DFT results

S$_{5}$SeTi$_{6}$ (P$\bar{6}$m2); GGA-PBE; D(E) averaged from about 0.4 eV below to about 0.4 eV above E$_{F}$ 0.570 states/eV per atom
O$_{8}$Ti$_{2}$WZr (Pmmm); GGA-PBE (remark: doubtful); D(E) averaged from about 0.4 eV below to about 0.4 eV above E$_{F}$ 0.474 states/eV per atom
C$_{6}$Mo$_{2}$Ta$_{3}$V (Pm), (100)-plane biaxial strain: -1.5%; GGA-PBE; D(E) averaged from about 0.4 eV below to about 0.4 eV above E$_{F}$ 0.446 states/eV per atom; energy relative to the unstrained structure 9.928 meV atom⁻¹; average in-plane stress (tensile positive) -9.382 GPa
ordered SnS$_{0.25}$Se$_{1.75}$ (P3m1); PBE+D3(BJ); D(E) averaged from about 0.4 eV below to about 0.4 eV above E$_{F}$ 0.386 states/eV per atom
MoO$_{4}$Se (P2/m), at 7.5 GPa; GGA-PBEsol; D(E) averaged from about 0.4 eV below to about 0.4 eV above E$_{F}$ 0.400 states/eV per atom; maximum site-projected spin moment 0.953 Bohr magnetons
CoMnNi$_{2}$ (Pmmm), -1.5% uniaxial strain parallel to [001]; GGA-PBE; D(E) averaged from about 0.4 eV below to about 0.4 eV above E$_{F}$ 1.259 states/eV per atom; maximum site-projected spin moment 3.060 Bohr magnetons; energy relative to the unstrained structure 2.096 meV atom⁻¹; uniaxial stress σ (positive in tension) -3.963 GPa
O$_{4}$TiV (Pmn2$_{1}$); revPBE; D(E) averaged from about 0.4 eV below to about 0.4 eV above E$_{F}$ 0.333 states/eV per atom; spin polarization P close to the Fermi level 97.45 %; maximum site-projected spin moment 1.010 Bohr magnetons
CoNi3Cu8 (Pm-3m); LAK; D(E) averaged from about 0.4 eV below to about 0.4 eV above E$_{F}$ 0.521 states/eV per atom; spin polarization P close to the Fermi level -7.64 %; maximum site-projected spin moment 1.964 Bohr magnetons
AuNiSe$_{2}$ (Amm2); GGA-PBE (remark: doubtful: it relaxed to a cell whose proportions differ from the given one's by over 8%); D(E) averaged from about 0.4 eV below to about 0.4 eV above E$_{F}$ 0.825 states/eV per atom
CdMnTe$_{2}$ (Pmmm), sheared by +3.6% between the [010] and [100] axes; revTPSS (remark: doubtful); D(E) averaged from about 0.4 eV below to about 0.4 eV above E$_{F}$ 0.185 states/eV per atom
MoReS$_{2}$Se$_{2}$ (P3m1); optB88-vdW; D(E) averaged from about 0.4 eV below to about 0.4 eV above E$_{F}$ 0.406 states/eV per atom
Ge2Si4C (Cm), -2% biaxial strain in the (010) plane; LDA; D(E) averaged from about 0.4 eV below to about 0.4 eV above E$_{F}$ 0.075 states/eV per atom; average in-plane stress (tensile positive) -5.129 GPa
Cr$_{2}$MnSb$_{3}$ (P$\bar{3}$m1), (0001)-plane biaxial strain: +1%; GGA-PBEsol; D(E) averaged from about 0.4 eV below to about 0.4 eV above E$_{F}$ 0.629 states/eV per atom; spin polarization P close to the Fermi level 9.74 %; maximum site-projected spin moment 2.826 Bohr magnetons; energy relative to the unstrained structure 1.922 meV atom⁻¹; average in-plane stress (tensile positive) 1.648 GPa
MgNi$_{4}$S$_{6}$ (R$\bar{3}$), -0.5% uniaxial strain parallel to [0001]; SCAN; D(E) averaged from about 0.4 eV below to about 0.4 eV above E$_{F}$ 0.577 states/eV per atom
Ni$_{5}$Pd$_{2}$PtSi$_{8}$ (Pm), (100) biaxial strain, ε$_{∥}$ = -4.5%, ε$_{⊥}$ = 0; GGA-PBEsol; D(E) averaged from about 0.4 eV below to about 0.4 eV above E$_{F}$ 0.253 states/eV per atom; energy relative to the unstrained structure 76.40 meV atom⁻¹; average in-plane stress (tensile positive) -23.42 GPa
stage-1 rubidium graphite, at 16 GPa; PBE+D3(BJ) (remark: doubtful); D(E) averaged from about 0.4 eV below to about 0.4 eV above E$_{F}$ 0.161 states/eV per atom
C$_{2}$SiTa (P3m1), (0001)-plane biaxial strain: +1%; AM05 (remark: doubtful); D(E) averaged from about 0.4 eV below to about 0.4 eV above E$_{F}$ 0.185 states/eV per atom
NbW2Mo3C6 (P3m1), +4.5% uniaxial strain along [11-20]; GGA-PBE; D(E) averaged from about 0.4 eV below to about 0.4 eV above E$_{F}$ 0.296 states/eV per atom; energy relative to the unstrained structure 28.88 meV atom⁻¹; uniaxial stress σ (positive in tension) 19.43 GPa
W3Mo2Si10 (Fmmm); SCAN; D(E) averaged from about 0.4 eV below to about 0.4 eV above E$_{F}$ 0.091 states/eV per atom
NbTiSi4 (C2/m); rSCAN; D(E) averaged from about 0.4 eV below to about 0.4 eV above E$_{F}$ 0.373 states/eV per atom
AlMo$_{4}$Se$_{8}$ (F$\bar{4}$3m), Imm2 before geometry optimization; GGA-PBEsol (remark: doubtful: the cell's symmetry or starting geometry may have kept it from a lower structure); D(E) averaged from about 0.4 eV below to about 0.4 eV above E$_{F}$ 0.378 states/eV per atom; spin polarization P close to the Fermi level -23.27 %; maximum site-projected spin moment 0.238 Bohr magnetons
NiPd (P$\bar{6}$m2), without spin polarization; GGA-PBE (remark: doubtful); D(E) averaged from about 0.4 eV below to about 0.4 eV above E$_{F}$ 2.147 states/eV per atom
CoNiSi$_{8}$V$_{2}$ (R3m); r²SCAN; D(E) averaged from about 0.4 eV below to about 0.4 eV above E$_{F}$ 0.410 states/eV per atom
Lu$_{2}$Mg$_{9}$Sc (P$\bar{3}$m1), at the lattice parameters of Lu$_{2}$ScTl$_{9}$; GGA-PBE; D(E) averaged from about 0.4 eV below to about 0.4 eV above E$_{F}$ 0.843 states/eV per atom